Calculated properties

formula  symmetry  case  theory  remark  result
orthorhombic S2Se2UZr  Pmn21  -  r2SCAN+SOC  -  magnetic moment 0.32 μB per atom
Ta4Co7IrAl4  Amm2  middle pair  DFT-HSE06  doubtful: it includes the strain energy of another functional's geometry  pair binding energy (negative = bound) -0.053 eV
orthorhombic Cu3O5Sr2  Cmmm  substitutional S impurity at the O site (SO) (site 2 of 3), substitution level 1/20  DFT-HSE06  -  density of states N(E) averaged over approximately EF ± 0.4 eV 0.169 states/eV per atom
tetragonal Fe2GaNi  P4/mmm  -  PET-OMat-S (machine-learned potential)  -  formation energy from the elements -0.17 eV/atom